First-principles data

- NiAl [Pm-3m], stretched along [111] with all other stress components relaxed to a constant 8 GPa hydrostatic pressure, stress and strain in excess of their hydrostatic values: r²SCAN bond distance r_Ni–Al (bond with the largest elongation, ε<sub>tensile</sub> = 12.5%) 2.749 Å